cubic CdO$_2$ by the study of doping limits (r2SCAN, against HSE06's band edges) -> n-type dopability limit below the conduction-band minimum (CBM) 1.25 eV, E$_F$ − E$_V$ at the p-type doping limit -0.80 eV
Ga2Al2C3 (R-3m) by the study of doping limits (r2SCAN, against HSE06's band edges) -> n-type dopability limit below the conduction-band minimum (CBM) 0.06 eV, E$_F$ − E$_V$ at the p-type doping limit -0.09 eV
In$_2$TiO$_5$ (Pnma, #62) by the study of doping limits (r2SCAN, against HSE06's band edges) -> n-type dopability limit below the conduction-band minimum (CBM) -0.68 eV, E$_F$ − E$_V$ at the p-type doping limit 1.66 eV
Cu$_2$ZnSnSeS$_3$ (Cm, #8) by the study of doping limits (r2SCAN, against HSE06's band edges) -> n-type dopability limit below the conduction-band minimum (CBM) 0.39 eV, E$_F$ − E$_V$ at the p-type doping limit 0.08 eV
Cu$_2$HgIn$_2$S$_5$ (Cm, #8) by the study of doping limits (r2SCAN, against HSE06's band edges) -> n-type dopability limit below the conduction-band minimum (CBM) 0.067 eV, E$_F$ − E$_V$ at the p-type doping limit 0.12 eV
Y2Si3O3N4 (P-421m) by the study of doping limits (r2SCAN, against HSE06's band edges) -> n-type dopability limit below the conduction-band minimum (CBM) 1.18 eV, E$_F$ − E$_V$ at the p-type doping limit 1.95 eV
HgWO$_4$ (C2/c, #15) by the study of doping limits (r2SCAN, against HSE06's band edges) -> n-type dopability limit below the conduction-band minimum (CBM) 0.98 eV
ZrSnS$_3$ (Pnma, #62) by the study of doping limits (r2SCAN, against HSE06's band edges) -> n-type dopability limit below the conduction-band minimum (CBM) -0.11 eV, E$_F$ − E$_V$ at the p-type doping limit 0.21 eV
Cu$_2$HgSiTe$_3$Se (Cm, #8) by the study of doping limits (r2SCAN, against HSE06's band edges) -> n-type dopability limit below the conduction-band minimum (CBM) 0.25 eV, E$_F$ − E$_V$ at the p-type doping limit -0.17 eV
Ag2Ga2TeSe3 (C2) by the study of doping limits (r2SCAN+rVV10, against HSE06's band edges) -> n-type dopability limit below the conduction-band minimum (CBM) 0.45 eV, E$_F$ − E$_V$ at the p-type doping limit -0.04 eV, larger of the n-type and p-type doping limits 0.45 eV
pyrochlore Sc2Si2O7 (Fd-3m) by the study of doping limits (r2SCAN, against HSE06's band edges) -> n-type dopability limit below the conduction-band minimum (CBM) 1.05 eV, E$_F$ − E$_V$ at the p-type doping limit 1.21 eV
Tb$_2$Zr$_2$O$_7$ (Fd-3m, #227) by the study of doping limits (r2SCAN, against HSE06's band edges) -> n-type dopability limit below the conduction-band minimum (CBM) 0.71 eV
CuZn2GaS4 (I-42m) by the study of doping limits (r2SCAN, against HSE06's band edges) -> n-type dopability limit below the conduction-band minimum (CBM) 0.83 eV, E$_F$ − E$_V$ at the p-type doping limit 0.37 eV
GaAlN2 (P3m1) by the study of doping limits (r2SCAN+rVV10, against HSE06's band edges) -> n-type dopability limit below the conduction-band minimum (CBM) -0.48 eV, E$_F$ − E$_V$ at the p-type doping limit 0.20 eV, larger of the n-type and p-type doping limits 0.20 eV
chalcopyrite MgGeSb$_2$ by the study of doping limits (r2SCAN+rVV10, against HSE06's band edges) -> n-type dopability limit below the conduction-band minimum (CBM) 0.13 eV, E$_F$ − E$_V$ at the p-type doping limit -0.10 eV
In$_3$AsP$_2$ (Cc, #9) by the study of doping limits (r2SCAN+rVV10, against HSE06's band edges) -> n-type dopability limit below the conduction-band minimum (CBM) -0.93 eV, E$_F$ − E$_V$ at the p-type doping limit -0.56 eV, min(n-type doping limit below CBM, p-type doping limit above VBM) -0.93 eV